crystal & space group & system & theory & surface energy [J/m²] \\
\hline
Cd$_3$Se$_2$Te & Imm2 & (010) surface, 13.2-Å-thick slab & PET-OMat-S (machine-learned potential) & 0.27 \\
Al$_2$Ni$_3$ & Fdd2 & (100) surface, 4.2-Å-thick slab & MACE-MPA-0 (machine-learned potential) & 1.87 \\